Simulation summary

r²SCAN predicts that Al on Mg's site next to F on O's site in MgO (space group Fm-3m) (charge 0, atom: Al with 5 O at 1.92 to 2.22 Å, part of the defect) has a ground-state partial charge on aluminum from Bader analysis of 1.33 e.